Computed values

CaBaSiO4 in P3m1 | r²SCAN | calculated band-gap energy 5.13 eV
full-Heusler HfCo2Si | PBE | calculated band-gap energy 0.00 eV